First-principles data

Q: What does r²SCAN+rVV10 give for the (100) surface of Pb3SSeTe (C2/m) (13.0 Å film)?
A: The surface energy γ is 0.4 J m-2.

Task: estimate the DFT (PBEsol) result for a neutral H vacancy in Pd3TlH (Pm-3m) (40-atom cell, from the pure elements).
Answer: defect formation energy 0.7 eV

Task: estimate the vdW-DF-C09 result for Se-site Bi in Pd1 S2 Se1 Si1 (C2/m) (sublattice concentration 1/6).
Answer: total magnetic moment per cell 0.990 μ_B and highest spin moment of any atom 0.169 μ_B

Q: What does B3PW91 give for N substituting for O (site 8 of 8) in MgSn3Zn4O8 (Pm) (1 in 16)?
A: The theoretical energy of the lowest unoccupied state relative to the highest occupied state is 1.628 eV, the total magnetic moment per cell is 1 μ_B and the highest spin moment of any atom is 0.311 μ_B.

Q: What does GW (G0W0 from PBEsol) give for Ba3HfSn2O9 (P-3m1)?
A: The theoretical maximum bandgap in the neighbourhood of the Fermi energy is 4.168 eV and the theoretical energy of the lowest unoccupied state relative to the highest occupied state is 4.168 eV.

Q: What does r2SCAN meta-GGA give for the (001) surface plane of ordered SnAs<sub>0.8</sub>P<sub>0.2</sub> (I4/mmm) (t<sub>film</sub> = 14.2 Å) (remark: doubtful)?
A: The vacuum work function is 4.2 eV.

Q: What does DFT (PBEsol) give for Ag-site Hg in Ag1 N1 O3 (R-3c) (sublattice concentration 1/6) (remark: doubtful: the moment doesn't fit the electron count, so bands are partly filled on this k-mesh)?
A: The total magnetic moment per cell is 0.895 μ_B and the highest spin moment of any atom is 0.250 μ_B.

Task: estimate the r2SCAN meta-GGA result for La2NiPtO6 (C2/m) (remark: not the ground state).
Answer: lattice parameter a 9.715 Å, b-axis lattice constant 5.511 Å and c 5.671 Å